{"formula": "cubic YNiSb(100) covered by tetragonal ThOTe(001)", "xc": "r2SCAN+rVV10 with HSE06 band edges", "valence-band offset (ThOTe minus YNiSb) [eV]": -0.558, "conduction-band offset (ThOTe minus YNiSb) [eV]": -0.417}
{"formula": "hexagonal WSe2(0001) covered by rhombohedral RbNdS2(0001)", "xc": "r2SCAN+rVV10 with HSE06 band edges", "remark": "4f levels left out", "valence-band offset (RbNdS2 minus WSe2) [eV]": 0.767, "conduction-band offset (RbNdS2 minus WSe2) [eV]": 2.43}
{"formula": "cubic ZnGa2O4(111) covered by orthorhombic LaYO3(110), lattice match 3", "xc": "r2SCAN+rVV10 with HSE06 band edges", "valence-band offset (LaYO3 minus ZnGa2O4) [eV]": -0.256, "conduction-band offset (LaYO3 minus ZnGa2O4) [eV]": 1.68}
{"formula": "trigonal Te(10-10) covered by tetragonal FeF2(101)", "xc": "r2SCAN+rVV10 with HSE06 band edges", "valence-band offset (FeF2 minus Te) [eV]": -1.01, "conduction-band offset (FeF2 minus Te) [eV]": 2.28}
{"formula": "orthorhombic Ca3GeO(110) covered by rhombohedral KLuS2(0001)", "xc": "r2SCAN+rVV10 with HSE06 band edges", "valence-band offset (KLuS2 minus Ca3GeO) [eV]": -3.09, "conduction-band offset (KLuS2 minus Ca3GeO) [eV]": -0.417}
{"formula": "tetragonal ZnSiAs2(101) covered by tetragonal LaOF(100)", "xc": "r2SCAN+rVV10 with HSE06 band edges", "valence-band offset (LaOF minus ZnSiAs2) [eV]": -2.58, "conduction-band offset (LaOF minus ZnSiAs2) [eV]": 2.12}
{"formula": "orthorhombic Ca2Ge(001) covered by cubic BaO(100)", "xc": "r2SCAN+rVV10 with HSE06 band edges", "valence-band offset (BaO minus Ca2Ge) [eV]": -3.34, "conduction-band offset (BaO minus Ca2Ge) [eV]": -0.804}
{"formula": "Pnma BiF3(101) on P63/mmc InSe(0001)", "xc": "r2SCAN+rVV10 with HSE06 band edges", "valence-band offset (BiF3 minus InSe) [eV]": -3.44}
{"formula": "tetragonal CuGaTe2(110) covered by cubic BaF2(110)", "xc": "r2SCAN+rVV10 with HSE06 band edges", "valence-band offset (BaF2 minus CuGaTe2) [eV]": -5.23, "conduction-band offset (BaF2 minus CuGaTe2) [eV]": 2.40}
{"formula": "monoclinic BiVO4(010) covered by rhombohedral B(01-12)", "xc": "r2SCAN+rVV10 with HSE06 band edges", "valence-band offset (B minus BiVO4) [eV]": 2.38, "conduction-band offset (B minus BiVO4) [eV]": 1.30}
{"formula": "cubic Ge(111) covered by cubic Ar(111), lattice match 3", "xc": "r2SCAN+rVV10 with HSE06 band edges", "valence-band offset (Ar minus Ge) [eV]": -6.38, "conduction-band offset (Ar minus Ge) [eV]": 3.36}
{"formula": "hexagonal MoTe2(0001) covered by cubic CoCr2O4(111)", "xc": "r2SCAN+rVV10 with HSE06 band edges", "valence-band offset (CoCr2O4 minus MoTe2) [eV]": -1.16, "conduction-band offset (CoCr2O4 minus MoTe2) [eV]": 1.48}
{"formula": "P63/mmc MoS2(0001) on C2/c Ta2O5(100)", "xc": "r2SCAN+rVV10 with HSE06 band edges", "valence-band offset (MoS2 minus Ta2O5) [eV]": 2.96, "conduction-band offset (MoS2 minus Ta2O5) [eV]": -0.279}
{"formula": "R-3m AgInO2(01-12) on P-3m1 HfSe2(0001)", "xc": "r2SCAN+rVV10 with HSE06 band edges", "valence-band offset (AgInO2 minus HfSe2) [eV]": -0.137, "conduction-band offset (AgInO2 minus HfSe2) [eV]": 0.482}
{"formula": "Fd-3m MgAl2O4(111) on R-3m Ba3As2O8(0001)", "xc": "r2SCAN+rVV10 with HSE06 band edges", "valence-band offset (MgAl2O4 minus Ba3As2O8) [eV]": 1.26, "conduction-band offset (MgAl2O4 minus Ba3As2O8) [eV]": 2.26}
{"formula": "Pmc21 AlInN2(010) [wurtzite (10-10)] on Pnma YScO3(110)", "xc": "r2SCAN+rVV10 with HSE06 band edges", "valence-band offset (AlInN2 minus YScO3) [eV]": 2.00, "conduction-band offset (AlInN2 minus YScO3) [eV]": -1.79}